Compound & Space group & System & Theory & Result \\
\hline
Zr5Ti7O24 & #7 & - & r2SCAN meta-GGA & average Bader volume of Zr 9.9 Å^3; average Bader volume of Ti 6.9 Å^3; average Bader volume of O 12.0 Å^3 \\
Pt5CuZn4 & #123 & - & r2SCAN meta-GGA & C11 322 GPa; C12 117 GPa; C13 178 GPa; C33 225 GPa; C44 90.7 GPa; C66 63.9 GPa \\
Mn2Pd5As & Pbam & - & r2SCAN meta-GGA & volume 15.0 A^3/atom \\
ordered Sr0.5Ca0.5O & #141 & - & r2SCAN meta-GGA & conduction-band effective mass 0.56 m0 \\
Co3Sn5Sb & #10 & 119Sn Mössbauer spectrum & r2SCAN meta-GGA & ⟨δ⟩ relative to CaSnO3 or SnO2 2.25 mm/s \\
Rb2Ga3 & #139 & - & r2SCAN meta-GGA & average Bader volume of Rb 29.6 Å^3; average Bader volume of Ga 29.5 Å^3 \\
ScNi9Zn2 & P4/mmm & - & r2SCAN meta-GGA & interband ε2 at 0.5 eV 71; interband ε2 at 0.75 eV 66; interband ε2 at 1 eV 52; interband ε2 at 1.25 eV 41; interband ε2 at 1.5 eV 35; interband ε2 at 2 eV 22 \\
CaNi4Ge6 & #121 & - & r2SCAN meta-GGA & shear modulus G 45.2 GPa; Young's modulus E 120 GPa; Poisson's ratio 0.32; density 6.86 g cm⁻³; B 113 GPa; universal anisotropy index A^U 0.45 \\
Sr3Zn7Al2 & R-3m & - & r2SCAN meta-GGA & average Bader volume of Sr 19.4 Å^3; average Bader volume of Zn 22.1 Å^3; average Bader volume of Al 16.8 Å^3 \\
Ca3Y3Ge4 & #38 & - & r2SCAN meta-GGA & average net Bader charge per Ca atom 1.26 e; average net Bader charge per Y atom 1.19 e; average net Bader charge per Ge atom -1.84 e \\
lutetium pyrosilicate (Lu2Si2O7) & #96 & - & r2SCAN meta-GGA & electron effective mass in the ab plane 0.55 m0; electron mass parallel to the c-axis 0.42 m0 \\
Ba2FeWO6 & Immm & - & r2SCAN+U & density of states effective mass for electrons 1.8 m0; effective density of states for electrons at T = 300 K 5.8e+19 cm^-3; energy separation to the next conduction band of the same spin 0.44 eV; effective mass of holes 4.4 m0; valence-band density-of-states effective mass 6.3 m0; valence-band effective DOS at 300 K 4e+20 cm^-3 \\